Simulation summary

a-InGaZnO<sub>4</sub>, O atom (bonded to 1 In and 3 Zn; 3.81 Å from the defect) at an O vacancy (charge +2; the missing O was bonded to 1 Ga and 2 Zn; nearest metals Zn at 1.9 Å, Ga at 2.1 Å, Zn at 2.6 Å, Zn at 2.8 Å and Zn at 3.3 Å); DFT-r2SCAN (remark: such values missed their lab check; a learned potential made the glass); ¹⁷O QCC (C_Q): 3.59 MHz; quadrupolar asymmetry: 0.83
a free-standing (01-12) film of 7 cation layers cut from α (corundum, R-3c) Ga2O3, indexed on a 5.0 × 5.0 × 13.4 Å cell, bare; r2SCAN+rVV10 (remark: not checked against measurements); average bond length of 2-fold coordinated O at the surface with the higher vacuum level: 1.80 Å; mean atoms-in-molecules (AIM) charge per O atom bonded to 2 cations at the face whose vacuum level lies higher: -1.16 e; average bond length of 3-fold coordinated O at the surface with the higher vacuum level: 1.91 Å; mean atoms-in-molecules (AIM) charge per O atom bonded to 3 cations at the face whose vacuum level lies higher: -1.26 e
clean TiN(100), reaction Ru(dmbd)(CO)3 → Ru(dmbd)(CO)2* + CO* (Ru(dmbd)(CO)3 = tricarbonyl(2,3-dimethylbutadiene)ruthenium) at a full inhibitor layer of butanal (bound by butanal → C4H7O* + ½ H2; 5.6 per nm²), 1.78 nm² slab cell, gas phase at 10 Pa; transition-state theory on r2SCAN+rVV10 (remark: not checked against measurements; a higher saddle may lie on the way; from a constrained structure, not a true saddle; the inhibitors move aside, over an unknown barrier; the product can fall back, so it assumes a further step that takes 1 s; the true top may be higher; with estimated vibrations); log10 of the net rate per site in s⁻¹ at 150 °C, for this reaction in the absence of competing ones: -39.3; log10 of the net rate per site in s⁻¹ at 250 °C, for this reaction in the absence of competing ones: -34.9; log10 of the net rate per site in s⁻¹ at 350 °C, for this reaction in the absence of competing ones: -31.9
reaction Ru(tmm)(CO)3* → Ru(CO)3* + tmm* on Ru(0001) precovered with 3.1 tmm per nm², 1.59 nm² cell, tmm: trimethylenemethane; optB88-vdW//rev-vdW-DF2 (remark: the same calculation in rev-vdW-DF2 missed its lab check on clean surfaces' barriers; only an estimate, as no saddle converged); activation energy (E<sub>a</sub>) relative to the adsorbed reactant state: 2.77 eV; transition-state energy relative to the gas-phase reactant: 2.11 eV